Calculated properties

RhIn2S4 (Imma), neutral In interstitial, 28-atom cell, from the pure elements / WC (remark: doubtful: it includes the strain energy of another functional's geometry) / formation energy E_f: 1.0 eV
Ni3Co2 (I4/mmm) / r2SCAN / cell length a: 2.439 Å / lattice parameter c: 17.78 Å / mass density: 9.228 g/cm³ / average nearest-neighbour interatomic distance: 2.439 Å / minimum interatomic distance: 2.439 Å; vs observed: Co0.4Ni0.6 (alloy, Fm-3m): density = 9 g/cm³ (film, electrodeposited)
RhZrMg (Pnma), substitutional Cu impurity at the Rh site, 1 in 8 / PBEsol / DOS near EF (about ±0.4 eV): 0.620 states/eV per atom
ZrTe (P4/nmm), sheet, 3 layers / rVV10 / cleavage energy Ecl: 0.6 J/m²
In4Cu2Au, (100) film, about 11 Å thick (on the ordered crystal's own axes) / PBEsol / work function Φ: 4.2 eV
Co5Ni2, (001) film, about 11 Å thick ({210} on the underlying cubic axes), with Fe for the outermost Co / HSE06 (remark: doubtful: the run may have ended in a false, metastable or unconverged electronic or spin state) / net spin moment: 1.8 μB/atom
Ta8V8Fe5Co3 (P422) / HSE06 / volume: 14 Å3/atom
BaMgCu (P4/nmm), neutral Cu vacancy, 24-atom cell / HSEsol / DOS near EF (about ±0.4 eV): 0.648 states/eV per atom
CoPS(0 0 1) (P21/c), 13.3 Å film / PBEsol / work function Φ: 4.9 eV
Al2Ga2Co3 (R-3m) / r2SCAN / volume: 13 Å3/atom
PdF3 (P321), (10-10) surface, 10.9 Å film / r2SCAN / work function Φ: 8.2 eV
Zr5Se4 (I4/m) / PBEsol / bulk modulus K: 84 GPa
Sc2Y3(0 0 1) (C2/c), 4.1 Å film / N12 (remark: doubtful: it includes the strain energy of another functional's geometry) / surface energy per unit area: 1.4 J/m²
BaAgSn (P4/nmm), (100) surface, 4.9 Å film / HSE06 / work function Φ: 2.7 eV
AlYSi2 (P-3m1) / PBEsol / formation energy per atom: -0.5 eV per atom
AlIn2 (Fddd) / N12 (remark: doubtful) / DOS near EF (about ±0.4 eV): 0.409 states/eV per atom
AgRhLa2Mg4 (Amm2), neutral native Ag interstitial, 32-atom cell, from the pure elements / r2SCAN (remark: doubtful: a label or description may not fit the structure that was computed) / formation energy E_f: 0.5 eV
SnPtY(10-10) (P-62m), 6.4 Å film / LDA (remark: doubtful: it includes the strain energy of another functional's geometry) / surface energy per unit area: 1.5 J/m²
Sb2STe2, neutral S vacancy (3-fold site) in a sheet, 40-atom cell / TASK (remark: doubtful: the cells may differ in a second way, such as a distortion that only some of them made, so their differences needn't come from the stated change) / electron affinity (EA): 3.8 eV
Mn2Cr3WB8 (C2) / PET-OMat-S (machine-learned potential) / arithmetic mean of the Voigt and Reuss shear moduli: 158.5 GPa / modulus of elasticity (Hill average): 396.9 GPa / highest phonon frequency at q = 0 for the cell used in the calculation: 922.3 cm^-1 / energy relative to the composition-weighted average of MnCr2B4 and MnW2B4 in their Immm forms: 14.43 meV per atom / Poisson's ratio νH in the Hill approximation: 0.252 / polycrystalline longitudinal sound velocity: 7.928 km/s
Sc8Se7N (Fmmm), close pair / MACE-MPA-0 (machine-learned potential) / E_int of the pair (< 0 for attraction): 0.083 eV
InLaOSe2(1 1 0) (Aem2), 5.3 Å film / HSE06 / surface energy per unit area: 0.5 J/m²
LiNbWO6 (P-421m), (100) surface, 9.4 Å film / optB88-vdW (remark: doubtful: it includes the strain energy of another functional's geometry) / surface energy per unit area: 1.0 J/m²
MoWNb2(1 1 0) (Fm-3m), 6.8 Å film / r2SCAN / average nearest-neighbour interatomic distance: 2.756 Å / slab thickness between the outermost nuclei: 4.517 Å / minimum interatomic distance: 2.736 Å
sigma-Ni2P2O7(0 1 0) (P21/c), 9.8 Å film / HSE06 (remark: not the ground state) / highest spin magnetic moment among all atomic sites: 1.781 Bohr magnetons
In2Ni9La(1 0 0) (P4/mbm), 4.1 Å film / r2SCAN+rVV10 / net spin moment: 0.4 μB/atom
α′-Ga2S3 (Cc) / r2SCAN / energy at which optical absorption first reaches 10 per micrometre: 3.670 eV / 589 nm reflectivity: 19.65 % / 589 nm refractive index: 2.593 / imaginary refractive index (589 nm): 0.000 / 193 nm refractive index: 2.616 / imaginary refractive index (193 nm): 1.791
Ra2TeF2 (I4/mmm), substitutional As impurity at the Te site, 1 in 5 / r2SCAN+D3(BJ)-ATM / net magnetic moment of the simulation cell (spin only): 1 Bohr magnetons / highest spin magnetic moment among all atomic sites: 0.674 Bohr magnetons
Au3Ge2(0 1 0) (P-1), 5.3 Å film / HSE06 / computed bandgap energy: 0.0 eV
Ni2CeP2(1 0 0) (I4/mmm), 7.8 Å film / PBEsol / DOS near EF (about ±0.2 eV): 1.589 states/eV per atom / spin polarization P close to the Fermi level: 49.14 % / highest spin magnetic moment among all atomic sites: 0.726 Bohr magnetons
Ga2IrSc(1 1 0) (Cmcm), 3.8 Å film / PBEsol / computed bandgap energy: 0.0 eV
Nb3Ta5N6 (C2/m) / r2SCAN / bulk modulus K: 319 GPa